Q: What does HSE06 give for CoNi2Ga in P4/mmm (remark: doubtful: it includes the strain energy of another functional's geometry)?
A: The formation energy is -0.27 eV atom⁻¹.

Task: estimate the r2SCAN+D3(BJ) result for Hf2STe3 in C2/m.
Answer: formation energy -1.19 eV atom⁻¹

Q: What does r²SCAN give for Ba3GeS4 in P4/mmm?
A: The formation energy is -1.74 eV atom⁻¹.

Q: What does PET-MAD-S 1.6 (machine-learned potential) give for NaS4Sn2Y in P2/m?
A: The formation energy is -1.23 eV atom⁻¹.

Task: estimate the PET-MAD-S 1.6 (machine-learned potential) result for Cu4GePbS4Se2 in Cm.
Answer: formation energy -0.34 eV atom⁻¹

Task: estimate the HSE06 result for In6PAs5 in R3.
Answer: formation energy -0.36 eV atom⁻¹

Q: What does PBEsol give for KO3RbSn2 in R-3m?
A: The formation energy is -1.47 eV atom⁻¹.

Task: estimate the r²SCAN result for LaAu5 in P6/mmm.
Answer: formation energy -0.50 eV atom⁻¹

Q: What does AM05 give for Ca3SeTe2 in P-3m1?
A: The formation energy is -1.74 eV atom⁻¹.

Q: What does LDA give for Co4HfIn4Pd4Zr3 in P-43m (remark: doubtful: it includes the strain energy of another functional's geometry)?
A: The formation energy is -0.45 eV atom⁻¹.

Q: What does rev-vdW-DF2 give for NbReTe4 in Pmmn?
A: The formation energy is -0.25 eV atom⁻¹.

Q: What does WC give for Al2Fe2Ir2NiTi in P-4m2 (remark: not the ground state)?
A: The formation energy is -0.49 eV atom⁻¹.

Q: What does PBEsol give for AgBaGa3 in I4mm?
A: The formation energy is -0.40 eV atom⁻¹.

Task: estimate the rVV10 result for AuNi8PtV2 in P-4m2 (remark: doubtful: it includes the strain energy of another functional's geometry).
Answer: formation energy -0.09 eV atom⁻¹

Q: What does rVV10 give for C2N2Te4 in P2_1/c?
A: The formation energy is 0.44 eV atom⁻¹.

Task: estimate the HSE06+D3(BJ) result for Se4Te2VW2 in P3m1 (remark: doubtful: it includes the strain energy of another functional's geometry).
Answer: formation energy -0.49 eV atom⁻¹

Q: What does PET-OMat-S (machine-learned potential) give for In5GaAs3Sb3 in Pmm2?
A: The formation energy is -0.16 eV atom⁻¹.

Q: What does PBEsol give for AlFe14Ga in Cmmm?
A: The formation energy is -0.06 eV atom⁻¹.

Q: What does LDA give for NbO4Rb3 in I-42m (remark: doubtful: it includes the strain energy of another functional's geometry)?
A: The formation energy is -2.39 eV atom⁻¹.

Q: What does r2SCAN-L give for BSe2Ta2 in R-3m (remark: doubtful: it includes the strain energy of another functional's geometry)?
A: The formation energy is -0.85 eV atom⁻¹.

Q: What does LDA give for Br4MnRb2 in I4/mmm (remark: not the ground state; doubtful: it includes the strain energy of another functional's geometry)?
A: The formation energy is -1.46 eV atom⁻¹.

Task: estimate the MACE-MPA-0 (machine-learned potential) result for CoPd7Si2 in I4/mmm.
Answer: formation energy -0.39 eV atom⁻¹

Q: What does PBEsol give for 3R-copper scandium oxide?
A: The formation energy is -2.42 eV atom⁻¹.

Q: What does r²SCAN give for Ca3LaNP2 in Immm?
A: The formation energy is -1.36 eV atom⁻¹.